Computed values

crystal; symmetry; case; theory; remark; result
Ta3Cr5N4; P4mm; -; PBEsol+DMFT; -; "largest lasting moment of a d shell in the paramagnet 2.310 μB; largest instantaneous moment of a d shell 2.815 μB"
Yb3Pt4; R-3; Au substituting for Pt (site 1 of 3), 1 in 16; r²SCAN; doubtful; substitution energy 0.35 eV
HgCu2GeS2Te2; Fmm2; Zn_Cu center, substituted fraction x = 1/8; vdW-DF-cx; doubtful: it includes the strain energy of another functional's geometry; substitution energy -0.32 eV
SnMo3S6Se2; P3m1; neutral V_S center (site 6 of 6), relative to the pure elements, supercell of 36 atoms; rVV10; -; formation energy 3.32 eV
PdFeP; P4/nmm; -; HSE; -; calculated band gap 0.00 eV
Ni4Pd8La; I4/mmm; neutral N_i center, relative to the pure elements, supercell of 26 atoms; r²SCAN; -; formation energy 1.08 eV
V2Pt3Zn; P4/mmm; -; r²SCAN; -; formation energy -0.63 eV per atom
W3Mo3Ru7; R3m; neutral Ru vacancy (next to 3 Mo, 5 Ru and 4 W), 52-atom cell; HSE; -; density of states within about 0.4 eV of the Fermi level 0.719 states/eV per atom
SiCl2; Pnma; neutral Li_i center, 24 atoms per supercell; vdW-DF3-opt1; -; "calculated widest gap near the Fermi level 1.831 eV; calculated gap between filled and empty levels 0.000 eV"
VTi3O8; Immm; (010) facet, 9.7 Å slab; rMS-RPBEl; -; electron affinity 5.81 eV
ordered MgRh2Sn0.5Ge0.5; P4/mmm; neutral Ge_Mg center (14-fold site), 32 atoms per supercell; HSE; -; density of states within about 0.4 eV of the Fermi level 0.346 states/eV per atom
Pd2Mg; Pnma; (001) facet, 12.2 Å slab; MGGAC; -; work function 4.15 eV
NbIr; Pmma; -; GGA-PBEsol; -; density of states within about 0.4 eV of the Fermi level 0.856 states/eV per atom
SnPbCa2O6; -; thin film exposing the (010) face, thickness ≈ 12 Å, indices referred to the ordered cell; rMS-RPBEl; -; electron affinity 4.83 eV
Mg6La2Si3; P31m; neutral La vacancy, 66-atom cell, from the pure elements; rSCAN; doubtful: it includes the strain energy of another functional's geometry; formation energy 3.81 eV
Ru9MoNb2; P4/mmm; -; BEEF-vdW; -; density of states within about 0.4 eV of the Fermi level 1.087 states/eV per atom
SrAuP; P-6m2; (11-20) surface, 4.3 Å film; GGA-PBEsol; -; electron affinity 2.82 eV
Ir7CdV8; Fmmm; dopants on nearby sites; r²SCAN+SOC; doubtful: it includes the strain energy of another functional's geometry; interaction energy of the pair (negative for attraction) 0.057 eV
Ga2Os; Fddd; (001) facet, 8.7 Å slab; TASK; -; calculated band gap 0.00 eV
Ga2NiBa; Cmcm; Fe_Ni center, substituted fraction x = 1/8; BEEF-vdW; doubtful: it includes the strain energy of another functional's geometry; substitution energy 1.04 eV
Zn4Hg2S2Te3Se; Cm; -; optPBE-vdW; doubtful: it includes the strain energy of another functional's geometry; formation energy -0.39 eV per atom
Al6Au3Sr2; P-62m; (10-10) facet, 13.7 Å slab; HSE; doubtful: it includes the strain energy of another functional's geometry; surface energy 0.98 J/m²
Co5Al4Ge; P4/mmm; Fe substituting for Co (site 2 of 3), 1 in 20; GGA-PBEsol; -; "density of states within about 0.4 eV of the Fermi level 0.508 states/eV per atom; spin polarisation near the Fermi level 11.01 %; net spin moment of the cell 4.395 μB; largest spin moment on one atom 0.540 μB"
PdVNb6; I4/mmm; (100) facet, 11.4 Å slab; HSE; doubtful: it includes the strain energy of another functional's geometry; surface energy 2.32 J/m²
NaPoSeS; F222; -; TM; -; calculated band gap 0.00 eV
HgZn4S4Se; Cm; neutral S vacancy (site 2 of 4), 30-atom cell, from the pure elements; r²SCAN; -; formation energy 1.07 eV
Cs2OsO2Cl4; I4/mmm; (100) surface, 14.4 Å film; HSE; -; calculated smallest direct gap 3.192 eV
WTa2Ge6; C222; -; GGA-PBEsol; -; lowest optical phonon at the zone centre (negative if imaginary) 91.01 cm⁻¹
SnTa3; Pm-3n; Mo_Sn center, substituted fraction x = 1/8; GAM; -; density of states within about 0.4 eV of the Fermi level 0.909 states/eV per atom
TaTiCN; R3m; (11-20) facet, 7.7 Å slab; SevenNet-l3i5 (machine-learned potential); -; surface energy 2.58 J/m²
InAg2; Cmcm; (001) facet, 12.0 Å slab; GGA-PBEsol; -; surface energy 0.71 J/m²
Lu2Si2O7; C2/m; Ta_Lu center, substituted fraction x = 1/6; MACE-MPA-0 (machine-learned potential); -; substitution energy 4.65 eV